Compound  Symmetry  Case  Theory  Remark  Result
AlH(CH3)2* → Al(CH3)2* + H* on the Al-terminated Al3Ta(110) surface with 8.6 CH3/nm² preadsorbed  -  1.4 nm² cell  harmonic transition-state theory on optB88-vdW//rev-vdW-DF2  the same calculation in rev-vdW-DF2 missed its lab check on clean surfaces' barriers; an adsorbed state may be short-lived; the layer has a lower arrangement that the search missed; the layer rearranges into a higher form than its reference, and a lower one may exist  log10 of the rate constant of the forward reaction in s⁻¹ at 200 °C -7.2; log10 of the rate constant of the forward reaction in s⁻¹ at 300 °C -4.2; log10 of the rate constant of the forward reaction in s⁻¹ at 400 °C -2.0
diamond-cubic Ge  Fd-3m  C on Ge's site next to N on Ge's site, in its lowest form at each charge  HSE06  -  (-1/-2) charge transition level above the VBM at -1.5% hydrostatic volume change 0.621 eV; thermodynamic transition level -1/-2 above the valence band edge for -2% biaxial strain on (001), in the most stable defect orientation 0.372 eV; defect level E(-1/-2) − E_v in the most stable orientation, uniaxially stressed along [110] to -1% strain 0.408 eV; defect level E(-1/-2) − E_v in the most stable orientation, uniaxially stressed along [110] to +1% strain 0.351 eV
C-doped GaAlAs2 (P-4m2, 1.4×10²¹ cm⁻³, 12.5% of Al sites substituted)  -  ordered alloy, periodic array of neutral dopants, at the undoped r2SCAN lattice, no spin-orbit coupling  TASK on r2SCAN geometries  not checked against measurements  spin magnetic moment per dopant atom 0.75 μB; magnetic moment of the carbon atom 0.12 μB; mag. moment on the atoms bonded to C 0.16 μB
aqueous-phase scission of the titanium–oxygen bond in Ti(OH)F2-OTi(OH)3 (a molecular model for TiO2) by HF  -  3 further explicit waters, etchant at 1 mol/L, an alternative to the lowest path found, a path on which the metal first binds the new group  PBE0-D3(BJ)/SMD//B3LYP-D4  this method missed its lab check; the metal has fewer neighbors than in many solids, so may react far more easily than its film; the metal may hold too few waters; ωB97M-V's barriers on metals are below measured ones; forms with a further bridge, which can be much lower, were left out  maximum Gibbs energy rise from the reactants or any minimum to a later transition state at 25 °C 45.0 kJ mol⁻¹
bare monoclinic HfO2 (-111) slab  -  band of the umbrella of CH3 bonded to Si (2 modes per cell) at the reacting site after the step SiMe2(NMe2)2 → SiMe2(NMe2)* + NMe2*, 1.3 nm² cell  rev-vdW-DF2  not checked against measurements; the product may have lower forms  integrated IR absorption intensity per cell, polarised along the surface normal 9.8 km/mol
cobalt aluminide  Pm-3m  under a constant hydrostatic pressure of 8 GPa, in tension along [111], other stresses relaxed, stress and strain counted from the hydrostatic state  r2SCAN  run without spin, though a magnetic state lies lower at the highest stress  ε_trans along [1-10] at ε_axial = +1% -0.2 %; ε_trans along [1-10] at ε_axial = +2.5% -0.5 %; ε_trans along [1-10] at ε_axial = +5% -0.9 %; ε_trans along [1-10] at ε_axial = +7.5% -1.4 %; ε_trans along [1-10] at ε_axial = +10% -1.9 %; ε_trans along [1-10] at ε_axial = +12.5% -2.4 %
amorphous In-Ga-Zn oxide (In:Ga:Zn = 10:1:1)  -  In atom (with a share of the trapped electrons; neighbours O at 2.13, 2.19, 2.30, 2.35 and 2.58 Å; nearest metal In at 3.20 Å; 2.01 Å from the defect) at an O vacancy (charge 0; the missing O was bonded to 4 In; nearest metals In at 1.8 Å, In at 2.0 Å, In at 2.4 Å, In at 2.7 Å and In at 3.9 Å)  r2SCAN  not checked against measurements; a learned potential made the glass; with the core hole its sign may differ  initial-state ΔBE(In 1s) vs. the In mean in the defect-free film 0.61 eV; initial-state indium 1s core-electron binding energy minus that of the same atom without the defect 0.37 eV
rearranged form of amorphous SiO2 with F  -  one impact of a neutral 5 eV O atom, incident along the normal, aimed at a point 0.1 Å from the highest Si atom, on a line that passes 0.89 Å from F 0.8 Å above the top and 0.10 Å from Si 0.4 Å below the top, slab at 0 K  RPBE on r2SCAN geometries  not checked against measurements; one trajectory, not a mean; a learned potential made the glass  ΔE_lasting = E(relaxed slab with O) + E(whatever left it, at rest) − E(untouched slab) − E(free O) -1.18 eV
gaseous 4-FC6H4NH2  -  name: 4-fluoroaniline  G0W0@ωB97X-D3(BJ)//ωB97X-D3(BJ)  -  ionisation energy of occupied level 1, counted from the highest, degenerate levels grouped 8.0 eV; ionisation energy of occupied level 2, counted from the highest, degenerate levels grouped 9.5 eV; ionisation energy of occupied level 3, counted from the highest, degenerate levels grouped 11.2 eV; ionisation energy of occupied level 4, counted from the highest, degenerate levels grouped 12.4 eV; ionisation energy of occupied level 5, counted from the highest, degenerate levels grouped 13.3 eV; ionisation energy of occupied level 6, counted from the highest, degenerate levels grouped 13.9 eV
gas-phase dissociative ionization e⁻ + ZrH(vinyl)3 → Zr(vinyl)3 + H⁺ + 2 e⁻  -  -  ωB97M-V//ωB97X-D3(BJ)  not checked against measurements  thermodynamic energy threshold E_thr at 0 K 16.47 eV
aluminum nitride  -  vacancy–Ga complex (V_N–Ga_Al), net spin 1 μB at charge +2 and 0 μB at charge +1  r2SCAN  such barriers missed their lab check, and real ones can be far lower  classical activation energy for hole capture at charge +1, from the CC diagram 0.13 eV; E_b (Marcus), hole capture, q = +1 0.13 eV
bare, unpassivated (111) Cu2O  -  Zn atom (in C2H5Zn; bonded to C, and to 2 O and Cu of the surface) of reacted ZnEt2 (split into C2H5Zn (on Cu and O) and C2H5O (with O from the slab, with no bond to the surface)), coverage 0.81 per nm²  r2SCAN+rVV10  another termination may be more stable; the surface is metastable, as it has a lower form; includes a rearrangement of the slab; other products may be lower  d(Zn–C) 1.95 Å; min. Zn-O bond length (to surface) 1.92 Å; max. Zn-O bond length (adsorbate-substrate) 2.03 Å; zinc–copper bond distance to the surface 2.60 Å; z coordinate relative to the highest non-hydrogen atom of the slab without adsorbate 1.3 Å
bare (100)-oriented silicon surface with asymmetric dimers in a primitive (2×2) pattern  -  O atom (in O4Ru; bonded to Ru, and to Si of the surface; O-Ru 2.01 Å, O-surface Si 1.63 Å; one of 2 alike) of reacted RuO4 (inserted into a surface Si-Si bond), coverage 0.85 per nm²  r2SCAN ΔSCF on r2SCAN+rVV10 geometries  its lab check passed, but had no case like this; other products may be lower  O 1s BE (vs. E_vac of the adsorbate-free surface, one-point calibration to experiment) 534.41 eV
polar orthorhombic (Pca21) HfO2 with Lu on 6.25% of the cation sites and compensating vacancies on 1.56% of the O sites  -  clamped to the polar phase's (001) plane at 0% biaxial strain, in its own lowest orientation, one quasi-random Hf30Lu2O63 cell  r2SCAN+rVV10  not checked against measurements  minimum pseudocubic lattice parameter 5.029 Å; intermediate edge length of the pseudocubic cell 5.067 Å; longest pseudocubic lattice parameter 5.238 Å
SiN:H (Si-rich, amorphous, H content 13 at.%, model Si52N56H16)  -  one H2 molecule, at one cell's lowest site, centred 2.48 Å from the nearest atom of the undisturbed glass, closest contact H to H 2.20 Å  PBE0-D3(BJ) on r2SCAN+rVV10 geometries  not checked against measurements; the glass is a bond-switching model  solution energy E_sol (gas-phase reference, negative = bound) -0.17 eV
product complex of the gas-phase protolysis MoO2(acac)2 + HCl → MoO2(acac)Cl + Hacac  -  singlet; Hacac: acetylacetone (enol), acac: acetylacetonate  PW6B95-D3(BJ)//ωB97X-D3(BJ)  not checked against measurements  H − H(separated reactants) at 298 K -47.0 kJ mol⁻¹